At the DFT (r2SCAN) level, Co2 Ga2 Pd1 (Immm, #71) shows a ΔHf of -0.2 eV atom⁻¹.

At the DFT (r2SCAN) level, CuGa2RhS5 (P21/m) shows a computed band-gap energy of 1.2 eV.

At the r²SCAN+rVV10 level, Cr2 Mg2 S5 (C2/m, #12) shows a density of 3.17 g/cc, an energy relative to the most stable decomposition products of 28 meV atom⁻¹ and a cohesive energy of 4.27 eV atom⁻¹.

According to r²SCAN+rVV10, LiSc2O2N (P-3m1) has an atomic volume of 10 Å^3/atom.